TiGe₂O₆ (P3̄1m)
functional: HSE06
calculated band gap: 3.75 eV

Cu₂SbAsS₈ (C2), with the lattice vectors of Cu₂SbPS₈
functional: r²SCAN+D3(BJ)
calculated band gap: 0.98 eV

BaHOBr (P3m1)
functional: DSH
calculated band gap: 7.03 eV

Zn₂CdMgTe₃S (Cm)
functional: DD-RSH-CAM
calculated band gap: 2.02 eV